Relaxed structures from a DFT study of interstitial Si in InAl7N8 (Cm)

They can include metastable forms and reference structures, such as a clean host or a free molecule. Learned potentials proposed many of the starting structures, and made any amorphous part.

A periodic cell (Al28In4N32Si), relaxed in HSE06:
65
Lattice="-5.0701 6.3149 5.4776 5.0701 6.3149 -5.4776 -5.1002 6.3149 -5.4806" pbc="T T T"
Al 0.014 11.002 -8.111
N -0.719 9.428 -7.408
Al -2.517 12.623 -7.369
Al -2.611 9.414 -7.286
N -0.599 12.623 -7.312
Al -2.611 15.831 -7.286
In 0.057 9.318 -5.466
Al -5.084 9.521 -5.474
N -3.18 9.467 -5.503
In -5.031 12.623 -5.48
N -2.93 12.623 -5.518
Al -0.021 12.623 -5.468
Al -5.084 15.724 -5.474
N -3.18 15.778 -5.503
Al -0.914 6.308 -5.429
N 2.169 9.434 -5.445
N 2.671 6.308 -4.771
Al -2.491 10.999 -4.664
Al -2.491 14.247 -4.664
N -5.753 10.956 -4.495
N -0.621 11.106 -4.543
N -5.754 14.289 -4.495
N -0.888 7.843 -4.368
Al -2.747 7.964 -4.447
N -5.516 8.091 -4.411
N -5.516 17.154 -4.411
Al 2.77 8.06 -4.311
N -3.164 10.971 -2.892
N -3.164 14.274 -2.892
Al -0.007 11.02 -2.787
Al -0.039 4.738 -2.72
Al -0.039 7.878 -2.72
Al -5.118 11.048 -2.746
Al -5.118 14.197 -2.746
N -3.187 4.702 -2.604
N 1.891 4.673 -2.647
Al -5.056 7.928 -2.633
N -3.187 7.914 -2.604
N 1.891 7.943 -2.647
Al -2.477 12.623 -2.32
N -0.637 12.622 -2.044
N -0.68 6.308 -1.937
N -5.789 9.502 -1.93
Al -7.738 12.623 -1.94
N -5.869 12.622 -1.933
Al -2.479 3.113 -1.821
N -0.581 3.132 -1.818
Al -2.567 6.308 -1.794
Al -2.479 9.502 -1.821
N -0.581 9.484 -1.817
Si -3.689 12.623 -0.345
N -3.147 6.308 0.027
N -2.901 9.496 0.033
In -5.013 9.613 0.012
N -8.029 12.623 -0.003
In -0.158 12.622 0.005
Al -2.522 4.746 0.926
N -5.691 7.824 0.935
Al -2.522 7.87 0.926
Al -7.817 10.966 1.03
N -5.958 11.088 1.11
Al -2.3 10.871 1.166
N -3.197 4.721 2.713
Al -5.077 7.911 2.691
N -3.197 7.894 2.713

A periodic cell (Al28In4N32Si, charge -1, net moment 1 μB), relaxed in HSE06:
65
Lattice="-5.0701 6.3149 5.4776 5.0701 6.3149 -5.4776 -5.1002 6.3149 -5.4806" pbc="T T T"
Al 0.012 10.995 -8.103
N -0.721 9.419 -7.403
Al -2.522 12.623 -7.423
Al -2.614 9.404 -7.292
N -0.603 12.623 -7.319
Al -2.614 15.841 -7.292
N -2.916 12.623 -5.551
N -2.985 6.308 -5.473
In 0.061 9.284 -5.461
Al -5.083 9.531 -5.478
N -3.185 9.471 -5.52
In -5.014 12.622 -5.484
Al -0.023 12.623 -5.476
Al -5.083 15.714 -5.478
N -3.186 15.774 -5.52
Al -0.81 6.308 -5.361
N 2.174 9.438 -5.447
N 2.769 6.307 -4.698
Al -2.479 10.998 -4.681
Al -2.479 14.248 -4.682
N -0.607 11.099 -4.559
Al -2.784 7.958 -4.454
N -5.758 10.966 -4.5
N -5.758 14.279 -4.5
N -5.492 8.119 -4.4
N -5.491 17.126 -4.399
N -0.944 7.876 -4.337
Al 2.781 8.061 -4.309
N -3.165 10.952 -2.937
N -3.166 14.293 -2.937
Al -0.012 11.031 -2.792
Al -0.052 4.728 -2.722
N 1.875 4.653 -2.652
Al -0.052 7.888 -2.722
N 1.875 7.962 -2.652
Al -5.108 11.054 -2.749
Al -5.108 14.191 -2.749
N -3.196 4.704 -2.59
Al -5.058 7.935 -2.626
N -3.196 7.911 -2.59
Al -2.529 12.623 -2.278
N -0.653 12.623 -2.062
N -0.679 6.308 -1.937
N -5.791 9.511 -1.925
Al -7.716 12.623 -1.906
N -5.851 12.623 -1.928
Al -2.486 3.103 -1.834
N -0.587 3.122 -1.815
Al -2.569 6.308 -1.795
Al -2.486 9.512 -1.834
N -0.587 9.494 -1.815
Si -3.633 12.622 -0.311
N -3.149 6.308 0.024
N -2.896 9.492 0.03
In -5.008 9.647 0.017
In -0.202 12.623 0.004
Al -2.526 4.75 0.927
N -5.677 7.832 0.918
Al -2.526 7.865 0.927
Al -7.855 10.972 1.024
N -6.015 11.054 1.141
Al -2.289 10.869 1.169
N -3.196 4.733 2.714
Al -5.082 7.9 2.685
N -3.196 7.883 2.714

A periodic cell (Al28In4N32Si, charge -2), relaxed in HSE06:
65
Lattice="-5.0701 6.3149 5.4776 5.0701 6.3149 -5.4776 -5.1002 6.3149 -5.4806" pbc="T T T"
Al -0.006 10.985 -8.136
Al -2.512 12.623 -7.666
N -0.717 9.411 -7.403
Al -2.614 9.392 -7.288
Al 2.568 9.412 -7.312
N -0.586 12.623 -7.35
N -2.882 12.622 -5.642
N -3.041 6.308 -5.464
In 0.083 9.28 -5.461
N -3.186 9.481 -5.514
N 2.178 9.544 -5.462
Al -5.087 9.558 -5.492
In -4.969 12.623 -5.531
Al -0.043 12.622 -5.497
Al -5.087 15.687 -5.492
N -3.186 15.764 -5.514
Al -0.687 6.307 -5.358
In 4.829 6.307 -5.424
Al -2.481 11.028 -4.691
Al -2.481 14.217 -4.691
N -0.608 11.101 -4.554
Al -2.786 7.948 -4.475
N -5.741 11.002 -4.498
N -5.742 14.243 -4.498
N -0.957 7.873 -4.36
Al 2.72 8.111 -4.362
N -5.527 8.164 -4.43
N -5.528 17.08 -4.429
N 2.84 6.308 -4.284
N -3.167 10.996 -2.922
N -3.167 14.25 -2.922
Al -0.005 11.039 -2.787
N 1.821 4.571 -2.666
Al -0.073 4.712 -2.739
Al -5.076 7.945 -2.659
Al -0.073 7.904 -2.739
N 1.821 8.045 -2.666
Al -5.098 11.066 -2.745
Al -5.098 14.179 -2.745
N -3.21 4.696 -2.618
N -3.21 7.919 -2.618
Al -2.512 12.623 -2.161
N -0.699 6.308 -1.961
N -0.629 12.623 -2.032
N -5.787 9.52 -1.926
Al -7.708 12.623 -1.863
N -5.823 12.623 -1.881
N -0.607 3.116 -1.824
Al -2.593 6.308 -1.812
Al -7.684 9.538 -1.81
Al -2.502 9.518 -1.835
N -0.607 9.5 -1.824
Si -3.486 12.624 -0.114
N -3.163 6.308 0.011
N -2.893 9.387 0.015
In -4.988 9.65 0.017
Al -2.513 4.793 0.932
N -5.678 7.829 0.924
Al -2.513 7.823 0.932
Al -7.857 10.982 1.003
Al -2.351 10.819 1.115
N -6.027 11.057 1.118
N -3.182 4.757 2.724
Al -5.075 7.892 2.691
N -3.182 7.859 2.724

A periodic cell (Al28In4N32Si), relaxed in HSE06:
65
Lattice="-5.0701 6.3149 5.4776 5.0701 6.3149 -5.4776 -5.1002 6.3149 -5.4806" pbc="T T T"
Al 0.026 11.002 -8.107
N -0.72 9.425 -7.411
Al -2.522 12.622 -7.376
Al -2.614 9.407 -7.285
N -0.601 12.622 -7.31
Al -2.614 15.838 -7.283
In 0.021 9.351 -5.459
N 2.138 9.378 -5.454
Al -5.079 9.517 -5.483
N -3.179 9.464 -5.508
In -5.044 12.622 -5.49
N -2.942 12.622 -5.521
Al -0.03 12.622 -5.469
Al -5.077 15.729 -5.48
N -3.176 15.782 -5.505
Al -0.816 6.316 -5.393
N 2.74 6.309 -4.732
Al -2.505 10.999 -4.664
Al -2.506 14.244 -4.662
Al -2.75 7.954 -4.454
N -5.778 10.949 -4.52
N -0.633 11.12 -4.534
N -5.777 14.295 -4.519
N -0.895 7.87 -4.362
N -5.498 8.104 -4.399
N -5.499 17.14 -4.399
Al 2.798 8.064 -4.268
N -3.187 10.953 -2.91
N -3.187 14.286 -2.906
Al -5.13 11.041 -2.777
Al -0.006 11.031 -2.78
Al -5.13 14.202 -2.776
Al -0.039 4.731 -2.722
Al -0.041 7.886 -2.72
N -3.177 4.702 -2.602
N 1.886 4.666 -2.636
Al -5.045 7.927 -2.628
N -3.18 7.912 -2.599
N 1.884 7.95 -2.633
Al -2.503 12.617 -2.312
N -0.642 12.622 -2.05
N -0.68 6.308 -1.949
N -5.792 9.504 -1.934
Al -7.711 12.622 -1.922
N -5.834 12.621 -1.931
Al -2.483 3.103 -1.835
N -0.585 3.123 -1.819
Al -2.564 6.307 -1.799
Al -2.483 9.511 -1.835
N -0.585 9.493 -1.815
Si -3.597 12.633 -0.333
N -3.157 6.307 0.02
In -5.05 9.578 0.017
N -2.933 9.55 0.024
N -8.026 12.624 -0.002
In -0.174 12.621 0.003
Al -2.543 4.732 0.915
N -5.703 7.81 0.944
Al -2.543 7.883 0.914
Al -7.812 10.979 1.021
N -5.954 11.071 1.108
Al -2.273 10.868 1.205
N -3.191 4.725 2.709
Al -5.076 7.898 2.698
N -3.191 7.889 2.708

A periodic cell (Al28In4N32Si, charge +4), relaxed in DD-RSH-CAM:
65
Lattice="-5.0701 6.3149 5.4776 5.0701 6.3149 -5.4776 -5.1002 6.3149 -5.4806" pbc="T T T"
Al 0.017 11.014 -8.136
N -0.714 9.468 -7.395
Al -2.582 9.446 -7.265
N -0.685 12.629 -7.27
Al 2.564 9.414 -7.248
Si -2.457 12.628 -7.237
N -2.928 12.629 -5.562
In -4.999 6.315 -5.476
N -2.8 6.314 -5.468
In 0.044 9.439 -5.44
N 2.144 9.446 -5.426
Al -5.046 9.478 -5.392
N -3.107 9.481 -5.427
In -5.058 12.629 -5.435
Al -5.045 15.779 -5.393
N -3.105 15.776 -5.427
N 2.137 6.313 -5.301
Al 2.763 7.957 -4.541
N -5.72 10.934 -4.466
Al -2.503 11.056 -4.498
N -0.644 11.138 -4.451
Al -2.503 14.202 -4.497
N -5.719 14.324 -4.466
N -0.56 7.699 -4.374
N -5.581 8 -4.419
Al -2.575 7.954 -4.425
N -5.577 17.257 -4.42
Al 0.903 6.309 -3.926
N 1.898 4.934 -2.708
N 1.899 7.696 -2.706
Al -5.053 7.929 -2.658
Al -5.091 11.03 -2.723
N -3.174 11.062 -2.69
Al -0.016 11.081 -2.711
Al -5.091 14.228 -2.723
N -3.174 14.195 -2.689
N -3.136 4.712 -2.636
N -3.136 7.916 -2.636
Al -0.149 4.632 -2.542
Al -0.14 7.996 -2.544
Al -7.672 12.63 -1.989
N -0.649 6.315 -1.947
N -5.783 9.475 -1.916
N -5.76 12.629 -1.914
N -0.67 12.629 -1.913
Al -2.571 6.315 -1.767
Al -7.651 9.5 -1.788
Al -2.505 9.527 -1.771
Al -2.58 12.628 -1.768
N -0.58 3.086 -1.735
N -0.578 9.54 -1.736
Al -5.965 12.63 -0.117
N -3.135 6.314 0.05
In -5.023 9.503 0.037
Al -5.083 6.314 0.099
N -2.924 9.497 0.052
Al -2.302 10.985 0.936
Al -2.502 4.724 0.952
N -5.714 7.806 1.027
Al -2.501 7.903 0.952
Al -7.646 10.989 1.052
N -5.628 11.243 1.104
N -3.181 4.707 2.751
Al -5.085 7.861 2.767
N -3.181 7.924 2.751

A periodic cell (Al28In4N32Si, charge +3, net moment 1 μB), relaxed in DD-RSH-CAM with forces of up to 0.20 eV/Å left:
65
Lattice="-5.0701 6.3149 5.4776 5.0701 6.3149 -5.4776 -5.1002 6.3149 -5.4806" pbc="T T T"
Al 0.2 11.189 -8.135
N -0.405 9.471 -7.562
Al -2.603 15.786 -7.365
Al -3.322 9.471 -7.29
N -0.592 12.637 -7.305
Al -2.53 12.651 -7.32
Al -0.057 6.335 -5.466
N 1.895 6.343 -5.493
In -0.008 9.472 -5.495
N 2.12 9.472 -5.507
N -3.002 12.64 -5.485
Al -0.057 12.608 -5.466
N -3.13 15.786 -5.482
Al -5.188 9.471 -5.35
N -3.241 9.471 -5.437
Al -2.505 14.192 -4.569
N -0.687 7.797 -4.505
Al -2.567 7.894 -4.543
Al 2.521 7.899 -4.539
N -5.779 7.959 -4.461
N -5.779 10.984 -4.461
Al -2.567 11.049 -4.543
N -0.687 11.146 -4.505
N -5.782 14.413 -4.388
N -5.782 17.16 -4.388
Si -6.378 15.786 -3.494
Al -0.103 4.845 -2.756
Al -0.01 7.893 -2.766
Al -0.01 11.05 -2.766
N -3.041 4.75 -2.737
N 1.814 4.814 -2.726
Al -5.101 7.923 -2.73
N -3.193 7.914 -2.735
N 1.894 7.883 -2.742
Al -5.101 11.02 -2.73
N -3.193 11.029 -2.735
Al -4.87 14.069 -2.657
N -3.041 14.192 -2.736
N -5.803 9.471 -1.99
N -0.714 6.384 -1.937
Al -2.513 9.471 -1.863
N -0.714 12.559 -1.937
Al -2.443 3.157 -1.832
N -0.439 3.157 -1.815
Al -2.568 6.369 -1.84
N -0.585 9.471 -1.85
Al -7.6 12.607 -1.843
N -5.662 12.62 -1.827
Al -2.568 12.574 -1.84
Al 0.102 9.471 -0.124
N -3.175 6.285 -0.016
In 0.004 6.317 -0.009
In -5.112 9.472 -0.045
N -2.985 9.472 -0.014
N -8.072 12.618 -0.008
Al -2.549 4.729 0.938
Al -2.743 7.827 0.904
Al -7.575 11.065 0.909
Al -2.743 11.116 0.904
N -5.716 7.769 0.971
N -5.716 11.174 0.971
N -3.176 4.745 2.736
Al -5.173 7.783 2.721
N -3.256 7.814 2.752
In -5.066 6.31 5.469

A periodic cell (Al28In4N32Si, charge +2), relaxed in DD-RSH-CAM with forces of up to 0.12 eV/Å left:
65
Lattice="-5.0701 6.3149 5.4776 5.0701 6.3149 -5.4776 -5.1002 6.3149 -5.4806" pbc="T T T"
Al 0.257 11.219 -8.144
N -0.111 9.471 -7.568
Al -3.227 9.471 -7.432
Al -2.611 15.786 -7.356
N -0.595 12.639 -7.309
Al -2.56 12.652 -7.33
Al -0.05 6.329 -5.462
N 1.902 6.325 -5.483
N -3.216 9.471 -5.513
In -0.008 9.471 -5.491
N 2.121 9.472 -5.495
N -3.01 12.642 -5.492
Al -0.05 12.614 -5.462
N -3.149 15.786 -5.474
Al -2.574 7.901 -4.57
Al -2.574 11.042 -4.571
Al -2.505 14.186 -4.58
N -0.691 7.795 -4.502
Al 2.528 7.901 -4.545
N -5.768 7.971 -4.479
N -5.767 10.971 -4.48
N -0.69 11.148 -4.503
N -5.775 14.41 -4.347
N -5.775 17.163 -4.348
Si -6.334 15.787 -3.339
N -3.203 7.931 -2.752
Al -0.01 7.899 -2.761
N -3.203 11.012 -2.753
Al -0.01 11.044 -2.761
N -2.995 4.8 -2.747
Al -0.164 4.856 -2.745
N 1.699 4.901 -2.724
Al -5.11 7.932 -2.742
N 1.895 7.9 -2.745
Al -5.11 11.011 -2.742
Al -4.812 14.038 -2.665
N -2.994 14.143 -2.747
N -5.81 9.472 -1.984
N -0.732 6.418 -1.92
Al -2.519 9.472 -1.854
N -0.732 12.525 -1.92
Al -7.63 12.605 -1.852
Al -2.496 3.157 -1.841
N -0.516 3.157 -1.839
Al -2.568 6.406 -1.828
N -0.589 9.471 -1.832
Al -2.568 12.537 -1.828
N -5.666 12.619 -1.831
Al 0.067 9.472 -0.079
N -3.168 6.303 -0.005
In -0.005 6.333 0
In -5.104 9.471 -0.036
N -2.989 9.471 -0.013
N -8.081 12.616 -0.015
In -0.005 12.61 0
Al -0.074 3.156 0.06
Al -2.542 4.727 0.933
Al -7.576 11.072 0.898
N -5.731 7.768 0.958
Al -2.727 7.854 0.964
Al -2.727 11.089 0.964
N -5.731 11.175 0.957
N -3.176 4.728 2.732
Al -5.234 7.772 2.733
N -3.371 7.726 2.754

A periodic cell (Al28In4N32Si, charge +1, net moment 1 μB), relaxed in DD-RSH-CAM:
65
Lattice="-5.0701 6.3149 5.4776 5.0701 6.3149 -5.4776 -5.1002 6.3149 -5.4806" pbc="T T T"
Al 0.025 11.008 -8.119
N -0.721 9.436 -7.419
Al -2.612 9.42 -7.278
Al -2.513 12.623 -7.332
N -0.593 12.623 -7.303
Al -2.612 15.826 -7.279
In 4.944 6.308 -5.47
In 0.016 9.387 -5.467
Al -5.081 9.507 -5.476
N -3.174 9.463 -5.488
In -5.061 12.623 -5.492
N -2.954 12.623 -5.492
Al -0.031 12.623 -5.458
Al -5.081 15.738 -5.476
N -3.174 15.783 -5.488
Al -0.926 6.307 -5.447
N 2.136 9.387 -5.45
N 2.633 6.308 -4.79
Al -2.518 11.003 -4.645
Al -2.518 14.242 -4.645
N -5.77 10.941 -4.512
N -0.65 11.13 -4.512
N -5.77 14.304 -4.512
N -0.83 7.831 -4.402
Al -2.705 7.964 -4.449
N -5.53 8.08 -4.412
N -5.53 17.166 -4.412
Al 2.781 8.066 -4.278
N -3.184 10.983 -2.855
N -3.184 14.263 -2.855
Al -5.142 11.034 -2.773
Al 0.003 11.021 -2.773
Al -5.142 14.211 -2.774
Al -0.028 4.742 -2.724
Al -0.028 7.873 -2.724
N -3.173 4.699 -2.618
N 1.9 4.683 -2.632
Al -5.045 7.922 -2.642
N -3.173 7.917 -2.618
N 1.901 7.933 -2.632
Al -2.436 12.623 -2.362
N -0.685 6.308 -1.956
Al -7.728 12.623 -1.956
N -0.62 12.623 -2.032
N -5.791 9.495 -1.941
N -5.849 12.623 -1.93
Al -2.476 3.116 -1.82
N -0.579 3.135 -1.82
Al -2.566 6.308 -1.801
Al -2.476 9.5 -1.82
N -0.579 9.481 -1.821
Si -3.652 12.621 -0.363
N -3.154 6.308 0.023
In -5.054 9.544 0.01
N -2.934 9.544 0.028
N -8 12.623 -0.006
Al -2.534 4.731 0.916
Al -2.535 7.885 0.916
N -5.72 7.8 0.965
Al -7.776 10.967 1.029
N -5.901 11.099 1.075
Al -2.289 10.865 1.2
N -3.189 4.715 2.71
Al -5.067 7.91 2.704
N -3.189 7.9 2.71

A periodic cell (Al28In4N32Si, net moment 2 μB), relaxed in DD-RSH-CAM:
65
Lattice="-5.0701 6.3149 5.4776 5.0701 6.3149 -5.4776 -5.1002 6.3149 -5.4806" pbc="T T T"
Al 0.014 11.001 -8.115
N -0.72 9.429 -7.411
Al -2.515 12.623 -7.365
Al -2.612 9.415 -7.287
N -0.597 12.623 -7.312
Al -2.612 15.83 -7.287
In 4.909 6.308 -5.471
In 0.053 9.321 -5.466
Al -5.084 9.519 -5.471
N -3.18 9.467 -5.502
In -5.036 12.623 -5.481
N -2.931 12.623 -5.517
Al -0.022 12.623 -5.465
Al -5.084 15.726 -5.471
N -3.18 15.778 -5.502
Al -0.915 6.308 -5.426
N 2.169 9.434 -5.443
N 2.673 6.308 -4.772
Al -2.493 11 -4.663
Al -2.493 14.246 -4.663
N -5.753 10.954 -4.494
N -0.625 11.109 -4.539
N -5.753 14.291 -4.494
N -0.887 7.841 -4.368
Al -2.74 7.965 -4.448
N -5.521 8.093 -4.41
N -5.521 17.152 -4.41
Al 2.77 8.057 -4.311
N -3.163 10.974 -2.892
N -3.163 14.272 -2.892
Al -0.005 11.021 -2.787
Al -0.041 4.739 -2.72
Al -0.041 7.876 -2.72
Al -5.121 11.047 -2.748
Al -5.121 14.198 -2.748
N -3.188 4.7 -2.607
N 1.892 4.673 -2.647
Al -5.056 7.929 -2.637
N -3.188 7.915 -2.607
N 1.892 7.942 -2.647
Al -2.473 12.623 -2.326
N -0.637 12.622 -2.047
N -0.684 6.308 -1.94
N -5.79 9.502 -1.933
Al -7.735 12.623 -1.941
N -5.87 12.623 -1.933
Al -2.478 3.113 -1.82
N -0.581 3.132 -1.817
Al -2.57 6.308 -1.796
Al -2.478 9.502 -1.82
N -0.581 9.483 -1.817
Si -3.681 12.623 -0.341
N -3.145 6.308 0.027
N -2.901 9.496 0.034
In -5.017 9.609 0.011
N -8.023 12.623 -0.002
Al -2.52 4.744 0.927
N -5.695 7.821 0.938
Al -2.52 7.871 0.926
Al -7.81 10.965 1.03
N -5.957 11.09 1.11
Al -2.3 10.873 1.166
N -3.196 4.722 2.713
Al -5.075 7.909 2.691
N -3.196 7.894 2.713

A periodic cell (Al28In4N32Si, charge -1, net moment 1 μB), relaxed in DD-RSH-CAM:
65
Lattice="-5.0701 6.3149 5.4776 5.0701 6.3149 -5.4776 -5.1002 6.3149 -5.4806" pbc="T T T"
Al 0.013 10.994 -8.108
N -0.723 9.42 -7.406
Al -2.519 12.623 -7.417
Al -2.615 9.406 -7.291
N -0.6 12.623 -7.319
Al -2.615 15.839 -7.292
N -2.977 6.308 -5.473
In 4.863 6.308 -5.471
In 0.057 9.29 -5.462
Al -5.083 9.527 -5.475
N -3.185 9.47 -5.519
In -5.02 12.622 -5.485
N -2.918 12.623 -5.549
Al -0.024 12.623 -5.473
Al -5.083 15.718 -5.475
N -3.185 15.776 -5.519
Al -0.808 6.308 -5.359
N 2.174 9.438 -5.445
N 2.769 6.307 -4.698
Al -2.482 10.998 -4.68
Al -2.482 14.247 -4.68
N -0.611 11.102 -4.555
Al -2.775 7.958 -4.454
N -5.758 10.962 -4.5
N -5.758 14.283 -4.5
N -5.498 8.119 -4.4
N -5.497 17.126 -4.4
N -0.94 7.874 -4.337
Al 2.779 8.057 -4.309
N -3.165 10.954 -2.937
N -3.165 14.292 -2.937
Al -0.011 11.033 -2.791
Al -5.11 11.052 -2.752
Al -5.111 14.193 -2.752
Al -0.054 4.729 -2.721
N 1.876 4.654 -2.651
Al -0.054 7.887 -2.721
N 1.876 7.961 -2.651
N -3.197 4.703 -2.593
Al -5.057 7.936 -2.631
N -3.197 7.913 -2.593
Al -2.525 12.623 -2.283
N -0.651 12.623 -2.063
N -0.683 6.308 -1.94
N -5.792 9.51 -1.929
Al -7.713 12.623 -1.907
N -5.852 12.623 -1.93
Al -2.485 3.104 -1.832
N -0.586 3.122 -1.815
Al -2.572 6.308 -1.797
Al -2.485 9.512 -1.832
N -0.587 9.493 -1.815
Si -3.624 12.622 -0.311
N -3.147 6.308 0.025
N -2.896 9.492 0.032
In -5.013 9.641 0.016
Al -2.524 4.748 0.927
N -5.681 7.828 0.922
Al -2.524 7.867 0.927
Al -7.845 10.972 1.024
N -6.011 11.057 1.141
Al -2.291 10.873 1.169
N -3.196 4.733 2.714
Al -5.081 7.897 2.686
N -3.196 7.883 2.714

A periodic cell (Al28In4N32Si, charge -2), relaxed in DD-RSH-CAM:
65
Lattice="-5.0701 6.3149 5.4776 5.0701 6.3149 -5.4776 -5.1002 6.3149 -5.4806" pbc="T T T"
Al -0.004 10.984 -8.141
Al -2.511 12.623 -7.664
N -0.719 9.412 -7.407
N -0.584 12.623 -7.351
Al -2.616 9.393 -7.288
Al -2.616 15.852 -7.288
N -2.885 12.622 -5.637
N -3.035 6.308 -5.464
In 0.079 9.285 -5.462
N -3.185 9.479 -5.513
N 2.178 9.542 -5.458
Al -5.087 9.554 -5.488
In -4.975 12.623 -5.531
Al -0.044 12.623 -5.495
Al -5.087 15.691 -5.488
N -3.186 15.766 -5.513
Al -0.688 6.307 -5.357
In 4.826 6.307 -5.423
Al -2.483 11.028 -4.69
Al -2.483 14.217 -4.69
N -0.612 11.105 -4.552
Al -2.777 7.949 -4.475
N -5.742 10.998 -4.498
N -5.742 14.247 -4.498
N -0.953 7.87 -4.36
Al 2.72 8.107 -4.359
N -5.531 8.164 -4.43
N -5.532 17.081 -4.429
N 2.839 6.307 -4.286
N -3.167 10.997 -2.922
N -3.167 14.249 -2.922
Al -0.005 11.04 -2.787
N 1.822 4.572 -2.666
Al -0.074 4.713 -2.739
Al -5.074 7.947 -2.663
Al -0.074 7.903 -2.739
N 1.822 8.044 -2.666
Al -5.101 11.064 -2.747
Al -5.101 14.181 -2.747
N -3.21 4.695 -2.62
N -3.21 7.921 -2.62
Al -2.508 12.623 -2.168
N -0.701 6.308 -1.963
N -0.628 12.623 -2.035
N -5.789 9.518 -1.93
Al -7.708 12.623 -1.865
N -5.826 12.623 -1.884
Al -2.5 3.098 -1.831
N -0.606 3.117 -1.824
Al -2.595 6.308 -1.813
Al -2.5 9.518 -1.831
N -0.606 9.499 -1.824
Si -3.48 12.623 -0.114
N -3.161 6.308 0.012
N -2.893 9.389 0.019
In -4.991 9.645 0.015
Al -2.512 4.791 0.932
N -5.682 7.826 0.926
Al -2.512 7.825 0.932
Al -7.847 10.982 1.003
Al -2.351 10.823 1.118
N -6.023 11.06 1.118
N -3.183 4.756 2.725
Al -5.075 7.89 2.691
N -3.183 7.859 2.724

A periodic cell (Al28In4N32Si), relaxed in DD-RSH-CAM:
65
Lattice="-5.0701 6.3149 5.4776 5.0701 6.3149 -5.4776 -5.1002 6.3149 -5.4806" pbc="T T T"
Al 0.027 11.001 -8.111
N -0.721 9.426 -7.414
Al -2.52 12.622 -7.372
Al -2.615 9.409 -7.285
N -0.599 12.622 -7.31
Al -2.615 15.836 -7.283
In 0.016 9.355 -5.459
N 2.138 9.378 -5.452
Al -5.079 9.514 -5.479
N -3.179 9.463 -5.508
In -5.049 12.622 -5.491
N -2.944 12.622 -5.52
Al -0.031 12.622 -5.467
Al -5.077 15.731 -5.477
N -3.176 15.783 -5.504
Al -0.816 6.316 -5.39
N 2.74 6.309 -4.733
Al -2.507 11 -4.663
Al -2.507 14.243 -4.661
Al -2.742 7.955 -4.455
N -5.778 10.946 -4.519
N -0.636 11.123 -4.531
N -5.777 14.298 -4.519
N -0.892 7.867 -4.362
N -5.503 8.105 -4.399
N -5.505 17.14 -4.399
Al 2.797 8.061 -4.268
N -3.186 10.955 -2.911
N -3.186 14.285 -2.907
Al -5.132 11.039 -2.779
Al -0.005 11.033 -2.779
Al -5.132 14.204 -2.778
Al -0.04 4.732 -2.722
Al -0.043 7.885 -2.721
N -3.179 4.701 -2.605
N 1.887 4.666 -2.635
Al -5.044 7.928 -2.632
N -3.182 7.913 -2.602
N 1.886 7.95 -2.633
Al -2.499 12.618 -2.317
N -0.641 12.622 -2.052
N -0.683 6.308 -1.952
N -5.793 9.503 -1.937
Al -7.708 12.622 -1.923
N -5.834 12.621 -1.931
Al -2.482 3.104 -1.835
N -0.585 3.124 -1.818
Al -2.566 6.307 -1.801
Al -2.483 9.51 -1.834
N -0.585 9.492 -1.815
Si -3.587 12.633 -0.332
N -3.155 6.307 0.021
In -5.054 9.573 0.017
N -2.933 9.551 0.026
N -8.02 12.623 -0.001
In -0.18 12.621 0.006
Al -2.541 4.731 0.916
N -5.707 7.807 0.947
Al -2.54 7.884 0.915
Al -7.804 10.978 1.021
N -5.952 11.073 1.108
Al -2.274 10.871 1.206
N -3.191 4.725 2.709
Al -5.075 7.896 2.698
N -3.191 7.889 2.709
